Simulation summary

crystal	space group	method	result
HfZrZn2Ga2	P-3m1	r²SCAN	electrons per atom (filled shells, Ga 4s) 1.2; band centre from the Fermi level (filled shells, Ga 4s) -7.38 eV; electrons per atom (filled shells, Ga 4p) 2.9; band centre from the Fermi level (filled shells, Ga 4p) -3.12 eV
C18H12F4MnN2O6	P-1	r2SCAN+rVV10	electrons per atom (filled shells, N 2p) 3.4; band centre from the valence band top (filled shells, N 2p) -5.35 eV; electrons per atom (filled shells, H 1s) 0.6; band centre from the valence band top (filled shells, H 1s) -7.47 eV; electrons per atom (filled shells, Mn 3d) 5.2; band centre from the valence band top (filled shells, Mn 3d) -1.80 eV
Al5NiCa	P4/mmm	r²SCAN	electrons per atom (filled shells, Ni 3d) 8.9; band centre from the Fermi level (filled shells, Ni 3d) -2.74 eV; electrons per atom (filled shells, Al 3p) 2.3; band centre from the Fermi level (filled shells, Al 3p) -3.29 eV
CaCuScS3	P21/m	r²SCAN	electrons per atom (filled shells, Cu 3d) 9.7; band centre from the valence band top (filled shells, Cu 3d) -2.41 eV; electrons per atom (filled shells, Sc 3d) 1.7; electrons per atom (filled shells, S 3p) 5.0; band centre from the valence band top (filled shells, S 3p) -3.47 eV
W2YLaC3	Cm	r²SCAN	electrons per atom (filled shells, La 5d) 2.2; electrons per atom (filled shells, La 4f) 0.2; band centre from the Fermi level (filled shells, La 4f) -2.10 eV; electrons per atom (filled shells, Y 4d) 2.0; electrons per atom (filled shells, W 5d) 4.7; band centre from the Fermi level (filled shells, W 5d) -3.20 eV
SnAgF5	C2/c	r²SCAN	electrons per atom (filled shells, Ag 4d) 9.9; band centre from the valence band top (filled shells, Ag 4d) -0.63 eV; electrons per atom (filled shells, Sn 5s) 0.5; band centre from the valence band top (filled shells, Sn 5s) -8.27 eV; electrons per atom (filled shells, Sn 5p) 0.6; band centre from the valence band top (filled shells, Sn 5p) -5.80 eV
TlRbF2	Pmc2_1	r²SCAN	electrons per atom (filled shells, F 2p) 5.7; band centre from the valence band top (filled shells, F 2p) -2.61 eV
C4H12Cl4FeN	Pma2	r2SCAN+rVV10	electrons per atom (filled shells, C 2p) 3.1; band centre from the valence band top (filled shells, C 2p) -4.58 eV; electrons per atom (filled shells, Cl 3p) 5.5; band centre from the valence band top (filled shells, Cl 3p) -1.51 eV